First-principles data

HSEsol gives Ta2PtPd (Cmmm, no. 65) (under biaxial strain of +1.5% in the (001) plane, other dimensions fixed) a density of states within about 0.2 eV of the Fermi level of 0.478 states/eV per atom, a mean Fermi velocity of 6.630 10⁵ m/s and a mean in-plane stress, positive in tension of 9.041 GPa.